According to SCAN, Cd substituting for Al in Ga2AlAs2Sb [P3m1] (1 in 4) has a calculated energy of the lowest unoccupied state relative to the highest occupied state of 0.000 eV.
At the PBEsol+D3(BJ) level, As_S (site 2 of 3) in ordered SnS1.5Se0.5 [P3m1] (+1% biaxial strain in the (0001) plane, 1/12 doping) shows a calculated energy of the lowest unoccupied state relative to the highest occupied state of 0.000 eV.
According to WC, neutral v_Ga (site 1 of 3) in ordered In0.375Ga0.625As [Amm2] (periodic cell with 32 atoms) has a calculated energy of the lowest unoccupied state relative to the highest occupied state of 0.000 eV.
According to DFT (LDA), neutral O_i in trigonal tellurium [P3_121] (periodic cell with 27 atoms) has a calculated energy of the lowest unoccupied state relative to the highest occupied state of 0.023 eV.